DFT results

* MgAg12Zn6(0001) surface in R-3: r2SCAN meta-GGA surface energy 0.91 J/m2
* GdPt2Sn in P63/mmc, (11-20) surface: r2SCAN meta-GGA surface energy 1.29 J/m2
* Mg15HgTe8S8(201) surface in C2: r2SCAN meta-GGA surface energy 0.48 J/m2
* Nd2Co3Al9(100) surface in Cmcm, spin-unpolarized: r2SCAN meta-GGA surface energy 1.58 J/m2
* Ca7Ti8SnO24 in I-4m2, (112) surface: r2SCAN meta-GGA surface energy 1.30 J/m2
* RuGa15Bi8P8(110) surface in C2: r²SCAN+rVV10 surface energy 0.80 J/m2
* chalcopyrite AuInSe2(101) surface: r2SCAN meta-GGA surface energy 0.12 J/m2
* Pt5SnP(113) surface in P4/mmm: r2SCAN meta-GGA surface energy 1.19 J/m2
* Ba8ZrNb19O36(001) surface in P4/mmm: r2SCAN meta-GGA surface energy 1.11 J/m2
* Ni5Zn2Si(116) surface in I4/mmm, spin-unpolarized: r2SCAN meta-GGA surface energy 1.88 J/m2
* Mg24HgZn4Ni3O32(101) surface in I4/mmm: r²SCAN+U (remark: may be polar) surface energy 1.50 J/m2
* V6IrSi(100) surface in Pm-3: r2SCAN meta-GGA surface energy 2.68 J/m2